Simulation summary

product complex of the gas-phase ligand exchange Rh(hfac)(CO)2 + Zn(C2H5)2 → Rh(C2H5)(CO)2 + Zn(C2H5)(hfac), singlet; hfac: hexafluoroacetylacetonate
functional: ωB97X-D3(BJ)
Zn–O separation for the bond created by the reaction: 1.97 Å
Zn-O Mayer bond order (bond formed by the reaction): 0.92

diamond cubic elemental silicon (space group Fd3̄m), substitutional Au atom neighboring a substitutional Te atom, charge 0, spin 1/2, about Cs symmetry, nucleus: Si with 4 Si at 2.36 to 2.37 Å, 3.81 Å from the atom with the most spin, mean of 2 alike
functional: PBEsol on HSE06 geometries
site spin magnetisation (Voronoi-cell integration): 0.041 electrons

unsupported (100) thin film of fluorite-structured CeO₂ (Fm-3m) with 6 cation layers, exchange of one O for 2 Cl on both faces, 1 per face per 29 Å² cell
functional: r2SCAN+rVV10
remark: the same calculation in HSE06 missed its lab check; the k-mesh can miss a band edge
E_vac − E_VBM(bulk) averaged over both surfaces: 9.03 eV

HCl + Ge(OH)₃(NHGeF₃) reaction yielding GeF₃Cl + Ge(OH)₃(NH₂) in water, in pure water, 1 M undissociated molecules, continuum solvation only
functional: LC-ωPBE-D3(BJ)/SMD//B3LYP-D4
remark: checked against only a few measurements
reaction free energy at 25 °C: -11.1 kJ/mol

solid Mg(C2H12B2N)2(thf) (C2H12B2N has SMILES [BH3-][N+]([BH3-])(C)C), molecular crystal, space group Cc, Z = 2 per primitive cell
functional: r2SCAN-D4//rev-vdW-DF2
remark: the same calculation in rev-vdW-DF2 missed its lab check on differences between like compounds; melting and decomposition are ignored; this method overstates metal-organics' vapor pressures, on average over tenfold
log10 VP (Pa, 25 °C): -0.6
log10 VP (Pa, 100 °C): 2.9
log10 VP (Pa, 150 °C): 4.5
log10 VP (Pa, 200 °C): 5.8
sublimation point at 1 Torr: 353 K

amorphous ternary oxide containing gallium and zinc in a mole ratio of 1 to 5, O atom (bonded to 4 Zn at 1.91 to 1.99 Å), undefected host, quenched structure no. 5
functional: r2SCAN with semicore states
remark: such values missed their lab check; a learned potential made the glass
¹⁷O quadrupole coupling constant (C_Q): -2.54 MHz

a single Ir adatom at an A step (with a square microfacet) of Pd(111)
functional: PBEsol
remark: the same calculation in r2SCAN+rVV10 missed its lab check on barriers; the adatom is metastable, as it's lower once it enters or rearranges the surface; functionals disagree on its spin
activation energy for adatom hopping on the upper terrace: 0.070 eV
step-edge diffusion barrier (hopping along the step's foot): 0.855 eV
step-edge crossing barrier for a downward hop, referenced to the adatom at the upper edge: 0.878 eV
ΔEES for the hopping mechanism, ETS(descent) − ETS(terrace): 0.679 eV
Ea for step descent by exchange (initial state at the upper step edge): 0.006 eV
ESB for descent by exchange (descent transition state relative to terrace transition state): -0.193 eV

GaAs (space group F-43m), Sb on As's site at the As core of the 30° Shockley partial, Burgers vector 1/6⟨112⟩, line along ⟨110⟩, glide plane (111), core structure: glide set, with its core atoms paired along the line, one defect per 16.0 Å of line
functional: HSE06 on r2SCAN geometries
remark: the same calculation in r2SCAN missed its lab check in Si
dislocation binding energy of the defect with charge 0, positive if attractive: 0.24 eV

Al substituting for Ru at the Σ3 (112)[11̄0] symmetric tilt grain boundary in RuAl with the CsCl structure, one antisite atom per 0.87 nm²
functional: r2SCAN
remark: not checked against measurements; the host has moments that may be an artifact
min E_seg vs. substitutional solute in bulk RuAl (E_seg < 0: segregation favored): -0.51 eV

a-InGaZnO (In:Ga:Zn = 5:1:6), O atom (bonded to 1 In and 3 Zn; 3.29 Å from the defect) at interstitial H (charge -1; as a hydroxyl; nearest metals In at 2.6 Å, In at 2.6 Å, In at 2.6 Å, Ga at 2.7 Å and Zn at 2.9 Å)
functional: r2SCAN
remark: such values missed their lab check; a learned potential made the glass; it may ionize in a larger cell; metals trap two of the electrons, and in HSE06 such forms are almost never as stable as charge +1; includes a lasting rearrangement of the glass
¹⁷O quadrupole coupling constant (C_Q): 2.17 MHz
asymmetry parameter of the nuclear quadrupole interaction: 0.49

Aurivillius-phase SBT (space group Cmc2₁), O-site N, Wyckoff 8b site, 1-fold coordinated by Ta, mean neighbour distance 1.89 Å
functional: r2SCAN with HSE06 band edges
remark: this method missed its lab check on levels
ZPL position for electron capture by a center of charge 0: 2.30 eV
reorganization energy for electron capture by the q = 0 defect: 1.16 eV
average phonon energy for electron capture in charge state 0: 50 meV
lower limit of the Huang-Rhys parameter for electron capture at q = 0: 23.2
classical barrier height Eb for radiationless electron capture at defect charge 0: 0.28 eV
FWHM at 300 K of the luminescence from electron capture by a centre of charge 0: 0.66 eV

o-hafnium dioxide (space group Pca2₁), Hf-site W, spin magnetic moments of 2 and 3 μB in charge states 0 and -1, respectively
functional: HSE06
remark: such values missed their lab check
luminescence band width at 0 K for capture of a hole by the defect with charge -1: 0.48 eV